Computed values

## InScMgSiO6 [R3, no. 146]
RPA@r2SCAN results
heat of formation: -2.89 eV per atom

## Fe2LuBaO5 [P4/mmm, no. 123]
SevenNet-0 (machine-learned potential) results
bulk modulus: 115 GPa

## HgIn4Se3 [P2/c, no. 13]
r2SCAN results
mean bond length between the Se site and its 6 nearest neighbours: 2.954 angstrom

## VGaS4 [Pnc2, no. 30]
PBEsol+DMFT results
largest persistent d-electron local moment in the paramagnet: 0.249 μB
maximum instantaneous local moment of a d shell: 1.823 μB
quasiparticle mass enhancement: 1.237

## In6P4AsSb [P3m1, no. 156]
r2SCAN results
heat of formation: -0.31 eV per atom

## Pt3Mo [Pm-3m, no. 221], +1.5% equibiaxial strain in (001)
MEAM (force field) results
volume: 14.9 A^3/atom

## ordered FrZn0.5Cd0.5As [P-6m2, no. 187], +0.5% equibiaxial strain in (0001)
r2SCAN+D4+SOC results
volume: 33.9 A^3/atom

## TiZnAl [P63/mmc]
PBEsol results
ρ: 5.146 g/cm^3
mean nearest-neighbor separation: 2.581 angstrom
a: 4.240 angstrom
unit cell dimension c: 5.813 angstrom
mean bond length between the Zn site and its 11 nearest neighbours: 2.749 angstrom

## Al8Ge [I4/mmm]
LDA results
theoretical bandgap: 0.00 eV

## Ni3PdFe3Mn [Imm2, no. 44]
PBEsol+DMFT results
largest persistent d-electron local moment in the paramagnet: 3.266 μB
maximum instantaneous local moment of a d shell: 3.496 μB

## ordered HfVSi0.5Ge0.5 [I4mm, no. 107]
r2SCAN results
heat of formation: -0.73 eV per atom

## HfCdN2 [I41/amd, no. 141]
PBEsol results
heat of formation: -0.80 eV per atom